Simulation summary

formula	symmetry	system	method	result
rhombohedral Fe4CoGe2	R-3m	-	r2SCAN	absorption of a small sphere in water (400 to 700 nm) 16 μm²/μm³; absorption of a small sphere in water (700 to 1350 nm) 6.0 μm²/μm³
MgNi5P3	Cmcm	-	r2SCAN	states at the Fermi level 0.41 per eV per atom
tetragonal FeNi2ZnN	P4/mmm	-	r2SCAN	shear modulus 81.3 GPa; Young's modulus 214 GPa; Poisson ratio 0.32; density 7.91 g/cm³; hydrostatic bulk modulus 195 GPa; universal anisotropy index 0.57
hexagonal HfTa6Sn6	P6/mmm	-	r2SCAN	energy of formation -0.11 eV per atom
Sc3SnO	P4/mbm	-	r2SCAN	colour CIELAB (L*) 67; colour CIELAB (a*) 5; colour CIELAB (b*) -4; colour CIELAB (C*) 7
monoclinic TlThSe2Cl	P2_1/m	-	r2SCAN+rVV10	electrons per atom (filled shells, Se 4p) 4.5; band centre from the valence band top (filled shells, Se 4p) -1.50 eV; electrons per atom (filled shells, Cl 3p) 5.3; band centre from the valence band top (filled shells, Cl 3p) -2.74 eV
orthorhombic RbCuSb2Se4·H2O	Pnma	recoil-free γ-ray resonance absorption by antimony-121	r2SCAN	mean isomer shift against InSb -5.95 mm/s
tetragonal Y3Au2Ga	P4/mmm	-	r2SCAN	states at the Fermi level 0.53 per eV per atom
trigonal CsInSnCl6	P312	-	r2SCAN+rVV10	energy above hull 67 meV/atom; cohesive energy 3.20 eV/atom; density 3.01 g/cm³; formation energy with spin-orbit coupling -1.558 eV/atom
Sc3IrPd2Sn3	P-62m	-	r2SCAN	electrons per atom (filled shells, Sc 3d) 1.8; band centre from the Fermi level (filled shells, Sc 3d) -2.13 eV; electrons per atom (filled shells, Ir 5d) 8.2; band centre from the Fermi level (filled shells, Ir 5d) -2.92 eV; electrons per atom (filled shells, Pd 4d) 9.3; band centre from the Fermi level (filled shells, Pd 4d) -3.55 eV
ZrCoPdIn	F-43m	-	r2SCAN	colour CIELAB (L*) 74; colour CIELAB (a*) -1; colour CIELAB (b*) 3; colour CIELAB (C*) 3
hexagonal Ti6PdSe2	P-62m	-	r2SCAN	states at the Fermi level 0.48 per eV per atom
orthorhombic Ti3InO	Imma	-	r2SCAN	plasma frequency 1.76 eV; rms Fermi velocity 2.24 ×10⁵ m/s; resistivity times mean free path 38.2 ×10⁻¹⁶ Ω m²; lowest plasma frequency 1.04 eV; highest plasma frequency 2.44 eV; resistivity times mean free path along best axis 23.2 ×10⁻¹⁶ Ω m²
cubic CaRh4As12	Im-3	-	r2SCAN	states at the Fermi level 0.42 per eV per atom
orthorhombic ZnVO3	Cmcm	-	r2SCAN+U	electron density of states mass 4.2 m_e; effective density of conduction states at 300 K 2.2e+20 per cm³; distance to the next conduction band of its spin 0.00 eV; distance to the conduction bottom of the other spin 0.34 eV; hole mass 8.4 m_e; hole density of states mass 14 m_e
Cs3Ge2Cl9	P3m1	-	r2SCAN+rVV10	energy above hull 0.0 meV/atom; cohesive energy 3.29 eV/atom; density 3.49 g/cm³